Simulation summary

MACE-MPA-0 (machine-learned potential) run on ordered Mg₀.₂Hg₀.₈S [P3m1, no. 156], under uniaxial strain of -1% in the [11̄00] direction finished: energy relative to the unstrained cell = 0.340 meV/atom, uniaxial stress, positive in tension = -0.409 GPa